Compound & Theory & C-H distance in the transition state (breaking bond) [Å] & Magnitude of the transition state's imaginary frequency (rigid slab) [cm-1] & Net Bader charge on the adsorbate in the transition state [e] & Zero-point correction to the forward barrier [eV] \\
\hline
the reaction CH2C(O)O* → CHC(O)O* + H* on Ru(10-11) & rev-vdW-DF2 & 1.59 & 837 & -0.91 & -0.14 \\